formula, case, functional, remark, stable charge across the gap of orthorhombic Hf0.5Zr0.5O2 [e]
O vacancy with 2 F atoms added near the interface between orthorhombic Hf0.5Zr0.5O2(100) and amorphous SiO2, distance from interface 1 into the amorphous SiO2: 5.7 Å, r2SCAN, one site in one model; shallow levels aren't counted, 0.00
oxygen vacancy with an added fluorine atom near the interface of orthorhombic Hf0.5Zr0.5O2(100) deposited on amorphous Al2O3, distance from interface 1 into the amorphous Al2O3: 0.7 Å, HISS, one site in one model; shallow levels aren't counted, 1